1. SnSSe (P3m1): PBE+D3(BJ) lattice constant a 3.748 Å, lattice constant c 11.85 Å
2. SiGe (P-6m2, No. 187), Ga substitutional on Si (Ga_Si) (next to 4 Si), site fraction 1/16: GGA-PBE lattice constant a 3.956 Å, lattice constant c 13.10 Å, mean distance from the doped site to its 4 nearest neighbours 2.433 Å, change in volume per atom 0.559 %